DFT results

compound  symmetry  case  method  remark  εzz (z normal to the (001) plane) [%]
tetragonal InGa2Al5N8  P-42m  (001)-plane biaxial strain: -1%  GGA-PBE  -  1.085
tetragonal BiVO4  P4/nbm  (001)-plane biaxial strain: -1%  GGA-PBEsol  -  0.990
Hf2RuNi  P4/mmm  +1% biaxial strain in the (001) plane  GGA-PBEsol  -  -1.065
tetragonal Mn3GaN  P4/mmm  (001)-plane biaxial strain: +1.5%  GGA-PBEsol  not the ground state  -0.663
tetragonal VMoO5  P4/n  (001)-plane biaxial strain: +1.2%  rev-vdW-DF2  -  -1.144
tetragonal KLaSn2O6  P4/mmm  (001)-plane biaxial strain: +1.6%  r²SCAN  -  -0.922
tetragonal Hf3Zr4C2N5  I4mm  (001)-plane biaxial strain: +0.8%  GGA-PBEsol  -  -0.327
tetragonal YBaCuFeO5  P4mm  (001)-plane biaxial strain: -0.5%  GGA-PBE  doubtful  0.664
tetragonal HfZrGe2O8  I-4  (001)-plane biaxial strain: +2%  GGA-PBE  -  -1.621
beta-MoGe2  -  (001)-plane biaxial strain: +0.5%  GGA-PBE  -  -0.235
tetragonal Ni6TlAlN2  P4/mmm  (001)-plane biaxial strain: +1.5%  GGA-PBEsol  -  -1.454
tetragonal WReO6  P4/mmm  (001)-plane biaxial strain: +0.75%  GGA-PBE  -  -0.110
stannite-type Cu2HgSiTe4  -  (001)-plane biaxial strain: -1.2%  GGA-PBEsol  -  1.540
Cu2ZnSnSe4  I-42m  +0.8% biaxial strain in the (001) plane  GGA-PBEsol  -  -1.039
tetragonal BaSrTi2O6  P4/mmm  (001)-plane biaxial strain: -0.75%  LDA  -  0.490
tetragonal WMoGeSi3  P4mm  (001)-plane biaxial strain: +1.2%  GGA-PBE  -  -0.456
tetragonal Bi2O2Se  I4/mmm  (001)-plane biaxial strain: +0.8%  GGA-PBEsol  -  -0.597
BaCaHfTiO6  I-4  -3% biaxial strain in the (001) plane  LDA  -  2.214
tetragonal WGeSi  I4mm  (001)-plane biaxial strain: -1.5%  GGA-PBEsol  -  0.714
Au8O3S  P-42m  +0.8% biaxial strain in the (001) plane  GGA-PBEsol  -  -1.472
MgCd2ZnTe4  I-4  -1% biaxial strain in the (001) plane  GGA-PBE  -  1.231
LaCuOSe  P4/nmm  +3% biaxial strain in the (001) plane  GGA-PBEsol  -  -3.621
RbKBrI  P4/mmm  +2.4% biaxial strain in the (001) plane  GGA-PBE  -  -0.747
tetragonal ordered In0.5Al0.5P  P-4m2  (001)-plane biaxial strain: +2%  GGA-PBEsol  -  -2.272